{"formula": "CaAl2Si6O16", "sg": "P1", "xc": "r2SCAN meta-GGA", "ρ_calc [g/cm3]": 2.45, "energy relative to competing phases [meV atom⁻¹]": 43, "cohesion energy [eV per atom]": 6.40}
{"formula": "ordered Ga0.5Al0.5Sb", "sg": "R3m", "xc": "DFT (PBEsol)", "ρ_calc [g/cm3]": 4.89, "energy relative to competing phases [meV atom⁻¹]": 3}
{"formula": "PrRh2Si2", "sg": "I4/mmm", "xc": "r2SCAN meta-GGA", "ρ_calc [g/cm3]": 7.79, "energy relative to competing phases [meV atom⁻¹]": -85, "Fermi-level density of states [per eV per atom]": 0.51}
{"formula": "Hg2Si2Sb3P", "sg": "C2", "xc": "r2SCAN+rVV10", "ρ_calc [g/cm3]": 6.48, "energy relative to competing phases [meV atom⁻¹]": 134, "cohesion energy [eV per atom]": 2.79}
{"formula": "Ca2AgSi2", "sg": "C2/m", "xc": "r2SCAN meta-GGA", "ρ_calc [g/cm3]": 3.68, "energy relative to competing phases [meV atom⁻¹]": 12, "cohesion energy [eV per atom]": 3.78, "Fermi-level density of states [per eV per atom]": 0.31}
{"formula": "L21 Pd2TiAl", "xc": "r2SCAN meta-GGA", "ρ_calc [g/cm3]": 7.98, "energy relative to competing phases [meV atom⁻¹]": -28, "cohesion energy [eV per atom]": 4.89, "Fermi-level density of states [per eV per atom]": 0.82}
{"formula": "Ta2WRe", "sg": "Fm-3m", "xc": "revTPSS", "ρ_calc [g/cm3]": 18.78, "Fermi-level density of states [per eV per atom]": 0.45}
{"formula": "Ag2GaSe3", "sg": "Cc", "xc": "r2SCAN+rVV10", "ρ_calc [g/cm3]": 5.83, "energy relative to competing phases [meV atom⁻¹]": 70, "cohesion energy [eV per atom]": 3.22, "Fermi-level density of states [per eV per atom]": 0.57}
{"formula": "Sr2Sb2O7 weberite", "xc": "r2SCAN meta-GGA", "ρ_calc [g/cm3]": 5.87, "energy relative to competing phases [meV atom⁻¹]": -52, "cohesion energy [eV per atom]": 4.93}
{"formula": "TiTa6Re5", "sg": "P4/mmm", "xc": "r2SCAN+rVV10", "ρ_calc [g/cm3]": 17.70, "energy relative to competing phases [meV atom⁻¹]": -1, "cohesion energy [eV per atom]": 8.38, "Fermi-level density of states [per eV per atom]": 0.29}
{"formula": "Sn15VTe16", "sg": "Im-3m", "xc": "r2SCAN+rVV10", "ρ_calc [g/cm3]": 6.45, "energy relative to competing phases [meV atom⁻¹]": 20, "cohesion energy [eV per atom]": 3.32, "Fermi-level density of states [per eV per atom]": 0.00}
{"formula": "SrTi2O5", "sg": "Cmcm", "xc": "r2SCAN meta-GGA", "ρ_calc [g/cm3]": 4.48, "energy relative to competing phases [meV atom⁻¹]": 65, "cohesion energy [eV per atom]": 6.51}
{"formula": "Sm2TmSi2", "sg": "P4/mbm", "xc": "r2SCAN meta-GGA", "ρ_calc [g/cm3]": 7.16, "energy relative to competing phases [meV atom⁻¹]": -22, "Fermi-level density of states [per eV per atom]": 0.65}
{"formula": "Y5Si4", "sg": "Pnma", "xc": "r2SCAN meta-GGA", "ρ_calc [g/cm3]": 4.40, "cohesion energy [eV per atom]": 5.20, "Fermi-level density of states [per eV per atom]": 0.697, "experimental value": "Y5Si4 (phase not stated): density = 4.51 g/cm³ (X-ray)"}
{"formula": "Cr3MnAl2", "sg": "P4mm", "case": "no spin", "xc": "r2SCAN meta-GGA", "ρ_calc [g/cm3]": 6.08, "cohesion energy [eV per atom]": 3.46, "Fermi-level density of states [per eV per atom]": 0.578}
{"formula": "Sc2VAl3", "sg": "R-3m", "xc": "DFT (PBEsol)", "ρ_calc [g/cm3]": 3.50, "energy relative to competing phases [meV atom⁻¹]": 31, "Fermi-level density of states [per eV per atom]": 0.84}